Simulation summary

AM05 predicts that the (100) surface plane of Zr2Ni2Sb in P4/mbm, tetragonal (10.2 Å thick) has a D(E) averaged from about 0.2 eV below to about 0.2 eV above EF of 0.660 states/eV per atom.
DFT-PBEsol gives the (100) surface of Mg3MnO4 in I4/mmm (10.6 Å film) (remark: not the ground state) a D(E) averaged from about 0.2 eV below to about 0.2 eV above EF of 0.042 states/eV per atom, a degree of spin polarisation around EF of 72.76 % and a maximum local spin moment of 4.228 Bohr magnetons.